We ran LDA (VWN) on IrPtSi2 [#31] and found that its electronic DOS in a window of about ±0.2 eV centered on the Fermi energy is 0.132 states/eV per atom.

When PtWS4 [#10] is calculated with LDA, the ΔEf is -0.55 eV per atom.